Simulation summary

With LAK on r²SCAN geometries, we obtain for an O atom (bonded to 2 In and 1 Ga; 3.26 Å from the defect) at an O vacancy (charge +2; the missing O was bonded to 2 In, 1 Ga and 1 Zn; nearest metals Ga at 2.0 Å, Zn at 2.0 Å, In at 2.2 Å, In at 2.7 Å and In at 2.8 Å) in low-density amorphous InGaZnO4 (5.53 g/cm³) (remark: such values missed their lab check; a learned potential made the glass) a NQCC C_Q for ¹⁷O of 4.48 MHz.